- triclinic Na4TaSb3O12 (P-1, #2): SevenNet-0 (machine-learned potential) energy of mixing from NaTaO3 and NaSbO3 in the Pnma structure -8.189 meV/atom